Computed values

Task: estimate the DFT (r2SCAN) result for an indium dangling bond with two P neighbours and one O neighbour plus an added H atom, near an Al2O3/InP(001) (In-terminated) interface (in InP, 0.3 Å from the lower cation-terminated InP(001)/Al2O3 interface (no. 2)) (remark: one site in one model; the defect moves or rebonds away from this site; a lower structure may be missing; a form with H as a separate proton is probably lower; not checked against measurements).
Answer: binding energy (positive if bound) relative to interstitial H 9.1 Å into the InP (Fermi level at the VBM of InP) -0.48 eV